| Compound | System | Theory | Remark | Layer 1 character of the conduction-band minimum (bottom layer = 1) [%] | Layer 2 character of the conduction-band minimum (bottom layer = 1) [%] | Layer 3 character of the conduction-band minimum (bottom layer = 1) [%] | Layer 4 character of the conduction-band minimum (bottom layer = 1) [%] |
|---|---|---|---|---|---|---|---|
| 4-layer GaS with stacking sequence AbbA-BccB-CbbC-AccA | site letters run upward through the stack, cations lowercase and anions uppercase | rev-vdW-DF2 with spin-orbit coupling | not checked against measurements | 20 | 30 | 30 | 20 |